Within RPBE, interstitial O at the asymmetric 61.9° grain boundary (1 -5 5)/(-7 -1 1) (Σ17) in bcc Mo (site ranked 13 of 60 from the most stable by a learned potential, 0.71 solute atoms per nm²) (remark: not checked against measurements) is found to have a segregation energy, E_seg = E(segregated) − E(most stable site in bulk Mo) of -2.15 eV.